Computed values

We ran HSEsol on a Cl$_\text{O}$ center (next to 2 Mn and 1 Pd) in a sheet of PdMnO$_{4}$ (substitution level 1/24) (remark: not the ground state; doubtful) and found that its E$_{vac}$ − E$_{CBM}$ is 5.9 eV. We ran r2SCAN on Hg$_{5}$Se$_{2}$Te$_{3}$ (1 0 0) (I$\bar{4}$m2) (6.8 Å slab) and found that its E$_{vac}$ − E$_{VBM}$ is 5.2 eV. When Ga$_{3}$Ti$_{2}$ (1 0 0) (P4/m) (21.7 Å slab) is calculated with PET-MAD-S 1.6 (machine-learned potential), the surface energy per unit area is 1.7 J/m². We ran r2SCAN on a (110) film of Ir4Rh4Ni (about 11 Å thick (on the ordered crystal's own axes), with Pt for the outermost Ir) and found that its average DOS within approximately ±0.2 eV of the Fermi level is 1.280 states/eV per atom. When InPtRhHf (1 0 0) (I$\bar{4}$m2) (6.3 Å slab) is calculated with HSE06, the electron work function is 4.2 eV. When a Rh$_\text{In}$ center in fluorite-type In$_{2}$Pt (substitution level 1/16) is calculated with rev-vdW-DF2 (remark: doubtful), the ΔE$_{sub}$ is 1.0 eV. We ran r2SCAN on a Cd$_\text{Li}$ center in LiHFeAsO$_{5}$ (P$\bar{1}$) (substitution level 1/4) (remark: not the ground state) and found that its lattice constant a is 5.349 Å, its unit-cell parameter b is 5.596 Å, its lattice parameter c is 7.515 Å, its mean dopant–neighbour distance over the 6 closest atoms is 2.328 Å and its relative change in volume per atom is 3.645 %. When a Zn$_\text{Al}$ center (site 2 of 2) in Al$_{2}$In$_{3}$Sc$_{3}$N$_{8}$ (P3m1) (substitution level 1/4) is calculated with HSE06 (remark: doubtful: it includes the strain energy of another functional's geometry), the ΔE$_{sub}$ is 5.0 eV. We ran r2SCAN on Ti$_{6}$SiC$_{2}$N$_{2}$ (C2/m) (remark: doubtful: the cell and its end members may not have kept one structure) and found that its ΔE$_{mix}$ vs. C2/m Ti$_{6}$C$_{3}$N$_{2}$ and C2/m Ti$_{6}$Si$_{3}$N$_{2}$ is 168.5 meV per atom. We ran MN15-L on VTiZr$_{2}$Te$_{8}$ (C2/m) and found that its average DOS within approximately ±0.4 eV of the Fermi level is 0.430 states/eV per atom, its spin polarization P close to the Fermi level is 40.41 % and its maximum atom-resolved spin moment is 2.168 μB. When a V$_\text{Se}^{0}$ center (next to 3 Ca, 2 Mn and 1 Sn) in SnMnCa$_{2}$Se$_{4}$ (P2/m) (vs. pure elements, 32 atoms/cell) is calculated with r2SCAN, the ΔE$_{f}$ is 3.9 eV. When a (110) film of Ni2CuSb (about 10 Å thick) is calculated with r2SCAN, the electron work function is 4.7 eV.